First-principles data

Task: estimate the r²SCAN+rVV10 result for the point defect Sn_In in Mg8Ag2In intermetallic (No. 44) (sublattice concentration 1/4).
Answer: substitution energy -0.1 eV

Q: What does HSE06 give for the point defect Pd_Ti in NiAs-type titanium monoselenide (sublattice concentration 1/18)?
A: The substitution energy is 1.7 eV.

Task: estimate the r²SCAN result for the point defect Hf_Nb (4-fold site) in pentaniobium trisilicide (Nb5Si3) (No. 69) (sublattice concentration 1/20).
Answer: substitution energy 0.0 eV

Q: What does rVV10 give for the point defect Ga_Sb in alpha-antimony telluride (sublattice concentration 1/14)?
A: The substitution energy is 0.1 eV.

Task: estimate the mBEEF result for the point defect Ge_Ga in Y2Ir3Ga intermetallic (No. 166) (sublattice concentration 1/4) (remark: doubtful: it includes the strain energy of another functional's geometry).
Answer: substitution energy 0.0 eV

Task: estimate the r²SCAN+D3(BJ)-ATM+SOC result for the point defect Al_Sb (3-fold site) in Sb2AsS2 (No. 12) (sublattice concentration 1/12) (remark: doubtful: it includes the strain energy of another functional's geometry).
Answer: substitution energy -0.2 eV

Task: estimate the rev-vdW-DF2 result for the point defect Ge_Mg in akimotoite (magnesium metasilicate) (No. 148) (sublattice concentration 1/8) (remark: doubtful: it includes the strain energy of another functional's geometry).
Answer: substitution energy 5.5 eV

Q: What does PBEsol give for the point defect F_S (site 2 of 3) in pentavanadium octasulfide (V5S8) (No. 12) (sublattice concentration 1/16)?
A: The substitution energy is -1.7 eV.